InMe3 adsorbed on bare α-Al2O3(1-102), adsorbed as the whole molecule, 0.82 per square nanometre; r²SCAN+rVV10; d_min(In_ads-O_surf) 2.16 Å; d_min(C_ads-Al_surf) 2.13 Å; largest Δd(In-C) on adsorption 0.240 Å; largest Δd(C-H) on adsorption 0.011 Å